DFT results

Crystal; Symmetry; Case; Method; Remark; Result
InGaNAs; Cm; substitutional carbon impurity at the nitrogen site (next to 1 Ga and 3 In), on 1 of 8 sublattice sites; PET-OMAD-S (machine-learned potential); -; substitution energy 1.98 eV
HfNbSn2S8; -; neutral vacant tin site (site 2 of 2) in a sheet, simulation box of 36 atoms; DFT (r2SCAN); -; density of states within about 0.4 eV of the Fermi level 0.266 states/eV per atom
Cs3RbBr4F4; Amm2; -; hybrid DFT (HSE06); -; bulk modulus 17 GPa
Au4Ag5; I4/mmm; -; DFT (r2SCAN); -; "lattice constant a 8.736 Å; lattice constant c 4.106 Å; density 14.07 g/cm³; mean distance to the nearest neighbour 2.897 Å; shortest distance between two atoms 2.895 Å"
HfTa4C5; I4/m; (001) surface, 4.5 Å film; hybrid DFT (HSE06); doubtful: it includes the strain energy of another functional's geometry; surface energy 1.94 J/m²
Co2ZrSi2; I4/mmm; -; DFT (r2SCAN); -; "lattice constant a 3.718 Å; lattice constant c 9.605 Å"
Rb4KNaSb2; P-6m2; substitutional tin impurity at the antimony site (next to 3 K and 8 Rb), on 1 of 8 sublattice sites; MS0; -; "net spin moment of the cell 1.003 μB; largest spin moment on one atom 0.307 μB"
Cd4HgS3Se2; Cm; substitutional copper impurity at the cadmium site (next to 4 Se), on 1 of 12 sublattice sites; DFT (PBEsol); -; substitution energy 1.27 eV
Ag9Al2Sn; P4/mmm; neutral tin-on-aluminum antisite defect, supercell size: 24 atoms, reference: pure elements; DFT (PBEsol); -; formation energy 0.34 eV
Ti3InS6; R-3; (11-20) face, film 5.8 angstroms in thickness; DFT (PBEsol); -; density of states within about 0.2 eV of the Fermi level 0.567 states/eV per atom
LaAl3Si; I4mm; In substituting for Al (5-fold site), 1 in 15; vdW-DF3-opt2; -; density of states within about 0.4 eV of the Fermi level 0.457 states/eV per atom
BaInAgSSe2; Cmcm; -; DFT (r2SCAN); -; hole mass (harmonic mean over directions) 0.872 m_e